Computed values

Within TM, a (0001) slab of Bi₂CaSn₂ (space group R-3m, No. 166) (film 8.9 angstroms in thickness) is found to have an ionization potential of 3.92 eV. Within rVV10, Ta substituting for Hf in HfTe2 (space group P63mc) (1 in 8) (remark: doubtful) is found to have a substitution energy of 1.69 eV. TaTi3Si2Ge2 (space group Pmm2) was studied in HSE06, where its density of states within about 0.4 eV of the Fermi level equals 0.390 states/eV per atom. AgPt₈ (space group P-31m, No. 162) was studied in EAM (force field), where its shear modulus (Hill average) equals 63.70 GPa, its Young's modulus (Hill average) equals 177.3 GPa, its elastic constant C11 equals 367.4 GPa, its elastic constant C12 equals 232.7 GPa, its elastic constant C13 equals 221.0 GPa and its elastic constant C33 equals 376.2 GPa. Within PBEsol, a neutral Ta-on-W antisite (site 1 of 4) in Ta2W4Mo (space group Cm) (28-atom cell, from the pure elements) is found to have a formation energy of -0.09 eV. Within r²SCAN, a (101) slab of H₂Ra₂Te (approximately 8 Å thick, indexed in the ordered unit cell, with F on the outermost H sites) is found to have an ionization potential of 2.63 eV. Within r2SCAN+SOC, a neutral vacancy on the strontium sublattice (3-fold site) in As₂BiSr₅ (space group I4/mcm, No. 140) (32-atom simulation cell, with respect to the elemental phases) (remark: doubtful: it includes the strain energy of another functional's geometry) is found to have a formation energy of 1.68 eV. Within LDA, the (010) surface of Sr2IrGa2 (space group C2/m) (8.7 Å film) is found to have a density of states within about 0.2 eV of the Fermi level of 0.749 states/eV per atom. Within MACE-MPA-0 (machine-learned potential), IrRuSi₂Sr (space group I-4m2, No. 119) is found to have a bulk modulus of 89 GPa. A neutral vacancy on the platinum sublattice in PdPtTi (space group Pnma, No. 62) (24-atom simulation cell, with respect to the elemental phases) was studied in SCAN+rVV10 (remark: doubtful: it includes the strain energy of another functional's geometry), where its formation energy equals 3.10 eV. Within HSE06, CuInO₄Ra₂ (space group P4/mmm, No. 123) is found to have a calculated widest gap near the Fermi level of 2.733 eV and a calculated gap between filled and empty levels of 2.733 eV. Within MS-B86bl, Hf4P5 (space group I4/m) is found to have a formation energy of -1.06 eV/atom. Sn substituting for In in Pd3Cu2In (space group C2/m) (1 in 6) was studied in BLYP, where its density of states within about 0.4 eV of the Fermi level equals 0.294 states/eV per atom. Within HSE06, GeLa₈S₃Se₄ (space group R-3m, No. 166) is found to have a density of states within about 0.4 eV of the Fermi level of 0.396 states/eV per atom. A neutral lanthanum interstitial in BaBiLa (space group I4/mmm, No. 139) (30-atom simulation cell, with respect to the elemental phases) was studied in vdW-DF (remark: doubtful: it includes the strain energy of another functional's geometry), where its formation energy equals 2.67 eV. Within rVV10, NbPdTe2 (space group P21/c) is found to have a formation energy of -0.36 eV/atom. A neutral vacancy on the germanium sublattice in GeO₈Ti₃ (space group P-4m2, No. 115) (48-atom simulation cell, with respect to the elemental phases) was studied in MACE-MPA-0 (machine-learned potential), where its formation energy equals 8.89 eV. Within PBEsol, O₅PdRaSr₂ (space group Immm, No. 71) is found to have a volume of 15.3 Å³/atom. Within HSE06, Cd₃SeTe₄Zn₂ (space group Cm, No. 8) is found to have a calculated band gap of 1.54 eV. FeGa₆Ni (space group Pmn2₁, No. 31) was studied in PBEsol, where its density equals 7.212 g/cm³, its mean distance to the nearest neighbour equals 2.350 Å, its lattice constant a equals 6.379 Å, its lattice constant b equals 6.221 Å, its lattice constant c equals 6.184 Å and its mean distance from Ni to its 9 nearest neighbours equals 2.461 Å. Within r²SCAN, a (110) slab of Ir₈Ru (space group I4/mmm, No. 139) (film 5.7 angstroms in thickness) is found to have a calculated band gap of 0.00 eV. Within PET-OMat-S (machine-learned potential), Al₆Cu₃Ni₂Pt (space group I4mm, No. 107) is found to have a formation energy of -0.48 eV/atom. Within SevenNet-0 (machine-learned potential), As₂Ga₅PSb₂ (space group I-4m2, No. 119) is found to have a bulk modulus of 50 GPa. Within MACE-MPA-0 (machine-learned potential), IrLaLu₅Te₂ (space group Amm2, No. 38) is found to have a shear modulus (Hill average) of 26.06 GPa, a Young's modulus (Hill average) of 69.13 GPa, a highest zone-centre vibration of the computed cell of 126.5 cm⁻¹, a Poisson's ratio (Hill average) of 0.326, a longitudinal speed of sound in a polycrystal of 3.159 km/s and a transverse speed of sound in a polycrystal of 1.604 km/s.